When Li<sub>2</sub>SrCaBr<sub>6</sub> in R3, rhombohedral is calculated with r2SCAN+SOC, the SOC-induced valence-band spin splitting is 0.00 meV and the spin splitting Δ<sub>CB</sub> is 0.00 meV.
When Na<sub>2</sub>LiPS<sub>4</sub> in I-42m, tetragonal is calculated with r2SCAN+SOC, the SOC-induced valence-band spin splitting is 0.00 meV and the spin splitting Δ<sub>CB</sub> is 0.00 meV.